- diamond cubic Si [Fd-3m], iron–boron defect pair (Fe_{i}–B_{Si}), charge 0, spin 3/2, about C3v symmetry, nucleus: Si with 4 Si at 2.36 to 2.47 Å and 1 Fe at 2.41 Å, 2.41 Å from the atom with the most spin, mean of 3 alike: r2SCAN on HSE06 geometries (remark: the isotropic part lacks core polarization) ²⁹Si isotropic hf coupling (Axx + Ayy + Azz)/3 -8.03 MHz, b(²⁹Si) (A∥ = a + 2b) -2.16 MHz